When F_i in orthorhombic ZrO2 [Pca21] is calculated with r2SCAN meta-GGA (remark: the guest may have taken a host atom's site; this charge state isn't settled), the Bader charge of the F atom in charge state +2 is -0.81 e.
When F_i in β-Ga2O3 [C2/m] is calculated with r2SCAN meta-GGA (remark: the guest may have taken a host atom's site), the Bader charge of the F atom in charge state +3 is -0.78 e, the Bader charge of the F atom in charge state +2 is -0.78 e and the Bader charge of the F atom in charge state +1 is -0.79 e.
We ran r2SCAN meta-GGA on F_O in zincite (ZnO) and found that its Bader charge of the F atom in charge state +1 is -0.80 e.
We ran r2SCAN meta-GGA on F on O's site in alpha-quartz GeO2 [P3121] and found that its Bader charge of the F atom in charge state +1 is -0.75 e and its Bader charge of the F atom in charge state -1 is -0.79 e.